Simulation summary

We ran r2SCAN+rVV10 on Rb2MnSeS2 [C2/m] and found that its per-atom electron population of the occupied S(3p) states is 4.8 and its normalized first moment of the occupied S 3p projected density of states about the VBM is -2.52 eV.

We ran r2SCAN+U on KUBr5 [C2/c] and found that its per-atom electron population of the occupied K(3p) states is 6.0, its normalized first moment of the occupied K 3p projected density of states about the VBM is -12.56 eV, its per-atom electron population of the occupied U(6d) states is 2.2, its per-atom electron population of the occupied U(5f) states is 2.8, its normalized first moment of the occupied U 5f projected density of states about the VBM is -0.58 eV and its per-atom electron population of the occupied Br(4p) states is 5.3.

When La2MgSn2 [P4/mbm] is calculated with r²SCAN, the per-atom electron population of the occupied La(5d) states is 2.3, the barycentre of the filled part of the La 5d band referenced to the Fermi energy is -1.68 eV, the per-atom electron population of the occupied La(4f) states is 0.1, the barycentre of the filled part of the La 4f band referenced to the Fermi energy is -1.28 eV, the per-atom electron population of the occupied Sn(5s) states is 1.4 and the barycentre of the filled part of the Sn 5s band referenced to the Fermi energy is -7.31 eV.

When orthorhombic Ba$_{2}$InPt [Amm2] is calculated with r²SCAN, the per-atom electron population of the occupied In(5p) states is 2.8 and the barycentre of the filled part of the In 5p band referenced to the Fermi energy is -1.66 eV.

When triclinic AgCN$_{4}$H$_{4}$ [P-1] is calculated with r2SCAN+rVV10, the per-atom electron population of the occupied Ag(4d) states is 9.8, the normalized first moment of the occupied Ag 4d projected density of states about the VBM is -2.49 eV, the per-atom electron population of the occupied C(2p) states is 2.9, the normalized first moment of the occupied C 2p projected density of states about the VBM is -6.08 eV, the per-atom electron population of the occupied N(2p) states is 3.5 and the normalized first moment of the occupied N 2p projected density of states about the VBM is -5.40 eV.

We ran r²SCAN on monoclinic LuNbO$_{6}$Sr$_{2}$ [P2$_{1}$/c] and found that its per-atom electron population of the occupied Lu(5d) states is 1.3, its normalized first moment of the occupied Lu 5d projected density of states about the VBM is -2.43 eV, its per-atom electron population of the occupied Lu(4f) states is 14, its normalized first moment of the occupied Lu 4f projected density of states about the VBM is -1.28 eV, its per-atom electron population of the occupied Nb(4d) states is 2.5 and its normalized first moment of the occupied Nb 4d projected density of states about the VBM is -3.40 eV.

We ran r²SCAN on cubic F$_{12}$KPd$_{3}$Rb$_{4}$ [Im-3m] and found that its per-atom electron population of the occupied F(2p) states is 5.7 and its barycentre of the filled part of the F 2p band referenced to the Fermi energy is -4.35 eV.

We ran r²SCAN on LaNiSb3 [Pbcm] and found that its per-atom electron population of the occupied Sb(5s) states is 1.7, its barycentre of the filled part of the Sb 5s band referenced to the Fermi energy is -9.41 eV, its per-atom electron population of the occupied Sb(5p) states is 3.4 and its barycentre of the filled part of the Sb 5p band referenced to the Fermi energy is -3.03 eV.

When C24H22O12P4Rb2 [P-1] is calculated with r2SCAN+rVV10, the per-atom electron population of the occupied Rb(4p) states is 6.0, the normalized first moment of the occupied Rb 4p projected density of states about the VBM is -8.93 eV, the per-atom electron population of the occupied H(1s) states is 0.6, the normalized first moment of the occupied H 1s projected density of states about the VBM is -6.03 eV, the per-atom electron population of the occupied C(2p) states is 2.9 and the normalized first moment of the occupied C 2p projected density of states about the VBM is -4.39 eV.

We ran r²SCAN on orthorhombic Ba$_{2}$Pt$_{3}$Sn$_{5}$ [Ibam] and found that its per-atom electron population of the occupied Sn(5p) states is 2.9 and its barycentre of the filled part of the Sn 5p band referenced to the Fermi energy is -3.04 eV.

When tetragonal MgPd$_{4}$Sb$_{2}$ [P4/mmm] is calculated with r²SCAN, the per-atom electron population of the occupied Pd(4d) states is 9.5, the barycentre of the filled part of the Pd 4d band referenced to the Fermi energy is -3.24 eV, the per-atom electron population of the occupied Sb(5s) states is 1.6, the barycentre of the filled part of the Sb 5s band referenced to the Fermi energy is -10.32 eV, the per-atom electron population of the occupied Sb(5p) states is 3.6 and the barycentre of the filled part of the Sb 5p band referenced to the Fermi energy is -4.12 eV.

When orthorhombic Ca$_{5}$In$_{2}$ [Ibam] is calculated with r²SCAN, the per-atom electron population of the occupied In(5s) states is 1.6, the barycentre of the filled part of the In 5s band referenced to the Fermi energy is -5.13 eV, the per-atom electron population of the occupied In(5p) states is 4.0 and the barycentre of the filled part of the In 5p band referenced to the Fermi energy is -0.98 eV.

We ran r²SCAN on orthorhombic LaMn$_{2}$NP [Cmcm] and found that its per-atom electron population of the occupied La(5d) states is 1.9, its barycentre of the filled part of the La 5d band referenced to the Fermi energy is -3.17 eV, its per-atom electron population of the occupied La(4f) states is 0.2, its barycentre of the filled part of the La 4f band referenced to the Fermi energy is -2.29 eV, its per-atom electron population of the occupied Mn(3d) states is 5.6 and its barycentre of the filled part of the Mn 3d band referenced to the Fermi energy is -2.88 eV.

When Mo6ZnSi [Pm-3] is calculated with r²SCAN, the per-atom electron population of the occupied Mo(4d) states is 5.3, the barycentre of the filled part of the Mo 4d band referenced to the Fermi energy is -2.77 eV, the per-atom electron population of the occupied Zn(3d) states is 9.9, the barycentre of the filled part of the Zn 3d band referenced to the Fermi energy is -7.31 eV, the per-atom electron population of the occupied Si(3p) states is 2.8 and the barycentre of the filled part of the Si 3p band referenced to the Fermi energy is -4.21 eV.

When monoclinic GePtSc$_{2}$ [P2$_{1}$/m] is calculated with r²SCAN, the per-atom electron population of the occupied Sc(3d) states is 1.8, the barycentre of the filled part of the Sc 3d band referenced to the Fermi energy is -2.33 eV, the per-atom electron population of the occupied Pt(5d) states is 8.9, the barycentre of the filled part of the Pt 5d band referenced to the Fermi energy is -3.88 eV, the per-atom electron population of the occupied Ge(4s) states is 1.5 and the barycentre of the filled part of the Ge 4s band referenced to the Fermi energy is -8.77 eV.

We ran r²SCAN on rhombohedral La$_{6}$O$_{12}$W [R-3] and found that its per-atom electron population of the occupied La(5d) states is 1.1, its normalized first moment of the occupied La 5d projected density of states about the VBM is -1.83 eV, its per-atom electron population of the occupied La(4f) states is 0.2, its normalized first moment of the occupied La 4f projected density of states about the VBM is -0.88 eV, its per-atom electron population of the occupied W(5d) states is 3.0 and its normalized first moment of the occupied W 5d projected density of states about the VBM is -3.89 eV.